First-principles data

Task: estimate the DFT-r2SCAN result for ordered Ge$_{0.5}$Si$_{0.5}$O$_{2}$ [P3$_{1}$21, #152].
Answer: K$_{0}$ 42 GPa